First-principles data

Crystal & Case & Functional & Remark & Result \\
\hline
amorphous SiO2 with 1.4 free OH per nm² & ligand transfer O* + SOCl2 → O-SOCl* + Cl*, which hands Cl to a top Si atom (originally bonded to 4 O), 1.45 nm² cell & r2SCAN+rVV10 & one patch of a glass that a learned potential made; the site is in a strained three-membered ring; the surface is metastable, as it has a lower form & difference in zero-point energy between the transition state and the adsorbed state (TS minus adsorbed) -0.02 eV; zero-point energy correction to the transition-state energy, relative to the separated reactants 0.02 eV; zero-point energy correction to the pre-reaction adsorption energy 0.05 eV; zero-point vibrational energy correction to the reaction energy, separated reactants to product 0.05 eV \\
Si(111):F with one F per top Si & etch step (*Si)2SiF2 + HF(g) → (*Si)SiF3 + *SiH (HF breaking the Si-Si back bond; once the site has reacted with 1 F2), periodic surface cell, 1.15 nm² in area & r2SCAN+rVV10 & an adsorbed atom starts beneath the surface & difference in zero-point energy between the transition state and the adsorbed state (TS minus adsorbed) -0.10 eV; zero-point energy correction to the transition-state energy, relative to the separated reactants -0.04 eV; zero-point energy correction to the pre-reaction adsorption energy 0.06 eV \\
H-terminated Si0.5Ge0.5(100)-(2×1) with one H per dimer atom & etch step (*Si)Si(OH)3 + H2O(g) + H2O(g) → *SiH + H2O(g) + Si(OH)4(g) (H2O breaking the last Si-Si back bond, with a second H2O as the proton's relay; once the site has reacted with 2 H2O), site: Si, initial bonds (Å): O 1.63, O 1.64, O 1.65, Si 2.36, bond broken: 2.36 Å, cell area: 1.22 nm² & r2SCAN+rVV10 & one random arrangement of the alloy & zero-point energy term ΔZPE in the reaction barrier from the adsorbed state -0.08 eV; ZPE correction to the transition-state energy relative to the separated reactants 0.13 eV; zero-point contribution to the pre-reaction co-adsorption energy of the two molecules 0.21 eV \\
otherwise bare Ge(001)-(2×1) & reaction SiH2* → Si* + H2(g) (elimination from an adsorbed fragment; the group's H leaves with one of its own H atoms) bridging neighbouring atoms of two dimers in one row (Ge and Ge), slab model with a 2.56 nm² lateral cell & r2SCAN+rVV10 & - & change in activation barrier due to zero-point energy -0.12 eV; ΔE_ZPE of the reaction, with the products at infinite separation -0.15 eV \\